Calculated properties

Within rev-vdW-DF2, the band of the Si-O stretch of OH bonded to Si (the lower in wavenumber of 2 such; one mode per cell) at the reacting site after the step O-H* + O-Hf(OH)3* → (O)2Hf(OH)2* + H2O (earlier: HfCl4 binds at O-H and loses Cl as HCl, then H2O replaces the grafted group's Cl with OH, releasing HCl (three times)) on amorphous SiO2 with 4.1 OH per nm² (1.5 nm² cell) (remark: one small patch, and a learned potential made the glass; the product may have lower forms) is found to have a d_avg of the bonds involved in the stretching mode of 1.608 Å.